DFT results

bare W(110) versus amorphous SiO2 with 4.1 OH per nm², initial uptake of WCl5 after the inhibitor (dimethylamino)trimethylsilane (100 Pa; a layer with a one-molecule gap in each cell wherever it stays), precursor at 10 Pa by transition-state theory on rev-vdW-DF2//r2SCAN+rVV10 (no better than guessing on published processes) (remark: this method missed its lab check on sticking probabilities; first steps on ideal surfaces, not a film's selectivity; one patch of a glass that a learned potential made; the slab has a lower form; this approach missed its lab check on selectivity; uptake on W(110) may be too high) → log10 of the uptake rate on W(110) over that on SiO2 (250 °C) 5.6